Task: estimate the DFT (PBE) result for SnO (Pca21).
Answer: formation energy -1.3 eV per atom
Experimentally, SnO (romarchite, P4/nmm) has a formation enthalpy of -280.71 kJ/mol.

Task: estimate the DFT (PBEsol) result for ordered Ba0.5Sr0.5Te2 (I422, No. 97).
Answer: formation energy -1.2 eV per atom

Q: What does r2SCAN meta-GGA give for FeCsF4 (I4_1/a, No. 88)?
A: The largest atomic moment is 3.80 μB, the magnetisation is 0.00 T and the lead of parallel spins over the best other order is -1 meV per magnetic atom.

Q: What does r2SCAN meta-GGA give for InPdCa (P-62m, No. 189)?
A: The volume is 23 Å³ per atom.

Task: estimate the r2SCAN meta-GGA result for K4Al3Si3O12Cl (P-43n).
Answer: net magnetic moment 0.0 μB per atom

Task: estimate the r²SCAN+rVV10 result for Sc2RaSe4 (Pnma, No. 62).
Answer: shear modulus 35 GPa and Young's modulus 88 GPa

Q: What does r2SCAN meta-GGA give for InCo18 (R-3, No. 148)?
A: The net magnetic moment is 1.7 μB per atom.

Q: What does HSE06 hybrid DFT give for rubidium metaborate (RbBO2) (Cmc2_1, No. 36)?
A: The calculated least direct gap is 5.78 eV.

Q: What does r2SCAN meta-GGA give for sodium fluoroborate (NaBF4) (Pmn2_1, No. 31)?
A: The bulk modulus is 24 GPa.

Task: estimate the PBE force theorem, Monte Carlo result for cubic double perovskite RuCrSr2O6 (transition: Curie).
Answer: Curie temperature by the force theorem 642 K

Task: estimate the r2SCAN meta-GGA result for MnThSiC (P4/nmm, No. 129).
Answer: density 8.23 g/cm³, energy above competing phases 17 meV/atom, cohesive energy 5.89 eV/atom and states at Fermi level 0.44 per eV per atom

Task: estimate the r2SCAN meta-GGA result for PbAgSr (P-6m2, No. 187).
Answer: density 7.77 g/cm³, cohesive energy 2.99 eV/atom and states at Fermi level 0.22 per eV per atom

Q: What does r2SCAN meta-GGA give for SmMnCoSiC (C2/m) (remark: 4f moments left out)?
A: The net magnetic moment is 0.0 μB per atom.

Q: What does r²SCAN+U give for BaCo2O6C (P-3, No. 147)?
A: The density is 4.85 g/cm³ and the energy above competing phases is 75 meV/atom.

Task: estimate the r2SCAN meta-GGA result for Tc4Cu3O12 (Im-3, No. 204).
Answer: largest atomic moment 1.38 μB, magnetisation 0.07 T and size of the spin polarisation at Fermi level 35 %

Q: What does r²SCANh give for magnesium sulfide (MgS) (Pm-3n, No. 223)?
A: The formation energy is -1.6 eV per atom.
In experiments on MgS (Fm-3m), the formation enthalpy is -347 kJ/mol, or -1.8 eV/atom (298 K).

Task: estimate the r2SCAN meta-GGA result for SnNi2Tm (P6_3/mmc, No. 194).
Answer: formation energy -0.5 eV per atom

Q: What does r2SCAN meta-GGA give for In6TeO12 (R-3, No. 148)?
A: The net magnetic moment is 0.0 μB per atom.

Task: estimate the r²SCAN+rVV10 result for CrOF2 (Cc) (remark: the magnetic order is undecided).
Answer: net magnetic moment 0.0 μB per atom

Q: What does r²SCAN+rVV10 give for LuSbO4 (P2/c)?
A: The calculated band gap is 3.2 eV.

Task: estimate the DFT (PBE) result for lithium aluminum disulfide (LiAlS2) (Ibam, No. 72).
Answer: formation energy -1.2 eV per atom

Task: estimate the r2SCAN meta-GGA result for AuPdRbCl4 (P2/c, No. 13).
Answer: calculated least direct gap 1.62 eV

Task: estimate the r2SCAN meta-GGA result for CuCr2Se3Cl (R-3m).
Answer: density 5.05 g/cm³, energy above competing phases 56 meV/atom and cohesive energy 3.62 eV/atom

Task: estimate the r2SCAN meta-GGA result for CsPtO2 (C2/m).
Answer: formation energy -1.1 eV per atom